Calculated properties

crystal & system & theory & remark & result \\
\hline
HfO$_{2}$/SiO$_{2}$/Si(001) & O vacancy (charge +2; 2.6 Å into the amorphous SiO2 from the SiO2/HfO2 interface nearest the channel's lower face; nearest its centre are Hf at 2.3 Å, O at 2.6 Å and O at 2.6 Å) in a stack & PBEsol on HSE06 geometries & atoms' shifts narrowly missed their lab check; one small model of the interface; includes a wider rearrangement of the stack; atoms move off their sites & initial-state contribution to the defect-induced Hf 4f binding-energy shift of an atom 2.3 Å from the defect's center 0.74 eV; defect-induced ΔE$_{B}$(O 1s) (initial state, one atom 2.6 Å from the defect center, lower of 2 distinct values there) 0.52 eV; defect-induced ΔE$_{B}$(O 1s) (initial state, one atom 2.6 Å from the defect center, higher of 2 distinct values there) 0.80 eV; defect-induced ΔE$_{B}$(O 1s) (initial state, one atom 2.7 Å from the defect center, lower of 2 distinct values there) 0.35 eV; defect-induced ΔE$_{B}$(O 1s) (initial state, one atom 2.7 Å from the defect center, higher of 2 distinct values there) 0.89 eV; initial-state contribution to the defect-induced O 1s binding-energy shift of an atom 3.0 Å from the defect's center 0.56 eV \\
metal-insulator-metal stack of monoclinic (010) HfO$_{2}$ with (001) TiN electrodes & Al on Hf's site (3.3 Å into the monoclinic HfO2(010) from the electrode's outer plane; nearest its centre are Al at 0.0 Å, O at 1.8 Å and O at 1.8 Å) in a stack & PBEsol on r2SCAN geometries & atoms' shifts narrowly missed their lab check; one small model of the interface; the stack has a lower, rebuilt form & defect-induced ΔE$_{B}$(Hf 4f) (initial state, averaged over 2 atoms 3.6 Å from the defect center) 0.04 eV; initial-state contribution to the defect-induced O 1s binding-energy shift of an atom 3.7 Å from the defect's center -0.01 eV; initial-state contribution to the defect-induced Ti 2p binding-energy shift of an atom 3.7 Å from the defect's center 0.01 eV \\